Calculated properties

1. rock-salt CaSe (space group Fm$\bar{3}$m, cubic), at 0.5 GPa: LDA harmonic average of the effective mass of holes over crystal directions 0.370 m₀